Simulation summary

When P on Si's site with added H near the interface of nitrided SiO2 on the polar faces of 4H-SiC (5.8 Å into the 4H-SiC from interface 1, the Si face, (0001), of 4H-SiC against nitrided SiO2) is calculated with HISS (remark: one site in one model; shallow levels aren't counted; the passivant doesn't stay bonded at the defect), the q(E$_F$ = E$_{VBM}$), 4H-SiC is 2 e and the stable charge state for E$_F$ at the 4H-SiC conduction band minimum is 0.00 e.